Computed values

r2SCAN+SOC predicts that holes in YCuHfS4 (Imma) (remark: The undoped crystal's own electrons and holes change the coefficient by 10 μV/K or more up to 10¹⁹ per cm³ at 600 K and up to 10²⁰ at 900 K, and the second set's often at heavier doping and lower temperature too. Those values, of which some even have their sign reversed, hang on the gap, and on giving electrons and holes the same relaxation time. r2SCAN usually makes a gap too narrow. HSE06 gives these bands a gap of 0.99 eV) has a highest power factor normalised by the relaxation time at 300 K with a Seebeck coefficient of magnitude no less than 100 microvolts per K of 4.8 ×10¹⁰ W/(m K² s).
r2SCAN+SOC predicts that n-type conduction in rhombohedral Sn3S4 (R-3m) (remark: The undoped crystal's own electrons and holes change the coefficient by 10 μV/K or more up to 10²¹ per cm³ at 300 K, up to 10²¹ at 600 K and up to 10²¹ at 900 K, and the second set's often at heavier doping and lower temperature too. Those values, of which some even have their sign reversed, hang on the overlap, and on giving electrons and holes the same relaxation time. r2SCAN can close a real gap. HSE06 gives these bands no gap) has a maximum power factor divided by relaxation time at 300 K of 0.71 ×10¹⁰ W/(m K² s) and a maximum power factor divided by relaxation time at 600 K of 0.33 ×10¹⁰ W/(m K² s).
r2SCAN+SOC gives mobile holes (h⁺) in B20 OsSi (remark: The undoped crystal's own electrons and holes change the coefficient by 10 μV/K or more up to 10¹⁸ per cm³ at 300 K, up to 10²⁰ at 600 K and up to 10²⁰ at 900 K, and the second set's often at heavier doping and lower temperature too. Those values hang on the gap, and on giving electrons and holes the same relaxation time. HSE06 gives these bands a gap of 0.77 eV) a maximum power factor divided by relaxation time at 300 K of 11 ×10¹⁰ W/(m K² s), a maximum power factor divided by relaxation time at 600 K of 24 ×10¹⁰ W/(m K² s) and a maximum power factor divided by relaxation time at 900 K of 38 ×10¹⁰ W/(m K² s).
r2SCAN+SOC predicts that n-type conduction in triclinic Sn2GeF6 (P-1) has a highest power factor normalised by the relaxation time at 300 K with a Seebeck coefficient of magnitude no less than 100 microvolts per K of 7.2 ×10¹⁰ W/(m K² s).